At the r²SCAN level, MgAg2TiS4 [I-4] shows a volume of 22.7 Å³ per atom.

At the PBEsol level, AgIn6Bi [P4/mmm] shows a volume of 25.0 Å³ per atom.

At the PBEsol level, Cd2SSe [R3m] shows a volume of 26.5 Å³ per atom.

According to PBEsol, CoAlO4 [Cmmm] has a volume of 8.8 Å³ per atom.